crystal  symmetry  case  functional  result  measured
auricupride (AuCu$_{3}$)  -  at a pressure of 8 GPa  PBEsol  computed band gap E$_{g}$ 0.00 eV  AuCu3 (Pm-3m) at ambient pressure: band gap = 0 eV (a metal, no gap)
Al$_{3}$AsN$_{2}$  P3m1, trigonal  lattice fixed to that of Al$_{3}$N$_{2}$P  PBEsol  avg. NN distance r$_{NN}$ 1.959 Å; mean distance d$_{avg}$ of the 4 nearest atoms from the As site 2.337 Å  -
AlGaN$_{2}$  R3m, rhombohedral  -  r2SCAN  hole eff. mass (directional harmonic avg.) 0.531 m_0  -
hexagonal molybdenum monophosphide  -  uniaxial strain ∥ [11-20]: -1.5%, transverse dimensions constant  PBE  density of electronic states g(E) within roughly 0.2 eV on either side of the Fermi level 0.390 states/eV per atom; mean carrier speed at the Fermi energy 6.211 10⁵ m/s; Drude plasma energy ħω_p averaged over directions 5.476 eV; ⟨ρλ⟩ (orientational average) 11.21 10⁻¹⁶ Ω m²; energy relative to the unstrained structure 3.584 meV/atom; uniaxial stress σ (positive in tension) -5.337 GPa  -